First-principles data

Crystal  Symmetry  System  Method  Remark  Result
tetragonal Na2HgSe2  I4/mmm  Pb substituting for Na, 1 in 10  HSE06  -  theoretical largest energy gap near the Fermi level 1.125 eV; theoretical energy gap between occupied and unoccupied states 0.425 eV; M_tot per cell 1 Bohr magnetons; largest local spin magnetic moment μ_spin 0.185 Bohr magnetons
tetragonal zircon BiVO4  -  Co substituting for vanadium, 1 in 6  DD-RSH-CAM  doubtful  theoretical largest energy gap near the Fermi level 2.499 eV; theoretical energy gap between occupied and unoccupied states 0.000 eV
orthorhombic CuC2N3  Cmcm  Sn substituting for Cu, 1 in 6  DD-r2SCANH  doubtful  theoretical largest energy gap near the Fermi level 1.482 eV; M_tot per cell 0.500 Bohr magnetons; largest local spin magnetic moment μ_spin 0.070 Bohr magnetons
monoclinic ordered Sc0.125In0.875N  C2/m  -  Hartree-Fock  -  theoretical largest energy gap near the Fermi level 8.381 eV; theoretical energy gap between occupied and unoccupied states 8.381 eV